Calculated properties

When Rh(hfac)(CO)2 adsorbed on Rh(211) precovered with 11.2 B per nm² (1.78 nm² cell, hfac: hexafluoroacetylacetonate) is calculated with r2SCAN+rVV10//rev-vdW-DF2 (remark: the same calculation in rev-vdW-DF2 missed its lab check on clean surfaces; the slab's lower magnetic state isn't used), the adsorption energy (negative if bound) is -3.96 eV. When a surface O atom (bonded to 3 Y, and to Mo of the adsorbate; 0.5 Å below the adsorbate-free surface's top heavy atom) beside reacted MoO2Cl2 (split into ClMoO2 (on O and Y) and Cl (on Y)) on bixbyite (Ia-3) Y<sub>2</sub>O<sub>3</sub> with a hydroxylated (111) face carrying bridging OH at an areal density of 3.1 nm⁻² (at a coverage of 0.52/nm²) is calculated with r2SCAN ΔSCF on r2SCAN+rVV10 geometries (remark: its lab check passed, but had no case like this; other products may be lower), the core-level O 1s binding energy (from the vacuum level of the adsorbate-free surface, calibrated to one measured line) is 533.67 eV, the core-level O 1s binding-energy shift (relative to the substrate's own line) is 0.78 eV, the initial-state part of the O 1s shift (relative to the substrate's own line) is 0.84 eV and the final-state (screening) part of the O 1s shift (relative to the substrate's own line) is -0.06 eV. When one impact of a neutral 25 eV Xe atom on fluorinated monoclinic HfO<sub>2</sub>(-111) surface with 18.3 F atoms per nm² (incident at 0° to the surface normal, trajectory 1.14 Å from F (height 1.0 Å above the top) and 1.30 Å from Hf (depth 0.5 Å below the top), 0 K slab) is calculated with r2SCAN (remark: not checked against measurements; one trajectory, not a mean; too near zero to tell its sign), the lasting energy change (of the relaxed slab and whatever left it, at rest, over the untouched slab and the free projectile) is 0.00 eV. When a C atom (in C3H8O2Ti; bonded to 3 H and C; one of 2 alike) of the adsorbed product of the step (O)2Ti(OiPr)2* + H2O → (O)2Ti(OH)(OiPr)* + iPrOH (earlier: Ti(OiPr)4 binds at O-H and loses OiPr as iPrOH, then the grafted group loses OiPr as iPrOH to another O-H) on hydroxylated anatase TiO2(001), with 4.7 terminal OH per nm² (coverage 0.78 per nm²) is calculated with PBEsol ΔSCF on r2SCAN+rVV10 geometries (remark: not checked against measurements; the real surface's full reconstruction is left out; the product may have lower forms), the core-level C 1s binding-energy shift (relative to C bonded to 3 H and C in gaseous Ti(OiPr)4) is -0.37 eV. We ran r2SCAN on HSE06 geometries on the hydrogen–lanthanum complex (H<sub>i</sub>–La<sub>Hf</sub>) in zircon-type hafnium silicate (charge -1, spin 1/2, about C1 symmetry, nucleus: O with 1 Si at 1.61 Å, 1 Hf at 2.11 Å and 1 La at 2.34 Å, 2.0 Å from the atom with the most spin) (remark: this charge is never the stable one; in a test radical the isotropic part was over 25% off the all-electron value) and found that its isotropic ¹⁷O hyperfine coupling a is -57.6 MHz and its axial ¹⁷O hyperfine coupling b (A∥ = a + 2b) is -12.3 MHz. We ran LC-ωPBE-D3(BJ)/SMD//B3LYP-D4 on the aqueous cleavage of the Si-Ge bond of SiH-Ge at a corner of a ten-atom cage cut from silicon and capped with H, as on a (111) face, with Si elsewhere (a cluster model of SiGe) by HF2⁻ (associative pathway, 3 additional explicit waters, etchant concentration 1 mol/L) (remark: this method missed its lab check; the change with temperature is unreliable; rough, as its top isn't a saddle; ωB97M-V's barriers for Ge and SiGe are far above those from measured etch rates) and found that its log10 of the Eyring rate per bond in s⁻¹ (80 °C, 1 mol/L of etchant) is -6.1. We ran DD-PBE0 on interstitial O in amorphous InGaZnO4 (at a site where it rests at charge 0 as a peroxide ion, with O bonded to Ga at 1.98 Å, Zn at 2.23 Å, In at 2.25 Å, and O bonded to Ga at 1.97 Å, Zn at 2.43 Å) (remark: a learned potential made the glass; not checked against measurements, and a related check on crystals missed; a single hole may be bound too weakly; one site in one model) and found that its effective correlation energy U is -0.23 eV. When the iridium interstitial (Ir<sub>i</sub>) in alpha-alumina (R-3c) (charge 0, spin 1/2, about C1 symmetry, nucleus: Al with 5 O at 1.80 to 2.02 Å, 2.4 Å from the atom with the most spin) is calculated with DD-PBE0 on HSE06 geometries (remark: this charge is never the stable one; the sign means little, as η is near 1), the quadrupole coupling eQVzz/h of ²⁷Al is 7.00 MHz.